DFT results

- SrIrRhO6 (P312): TASK magnetic moment 0.23 μB per atom
- zirconium pentatelluride (ZrTe5) (Cmcm): rVV10 shear modulus (Hill average) 8.38 GPa, Young's modulus (Hill average) 22.58 GPa, Poisson's ratio (Hill average) 0.348; vs observed: Young's modulus = 110 GPa (orthorhombic, single crystal, 298 K, approximate value, flexural, vibrating reed)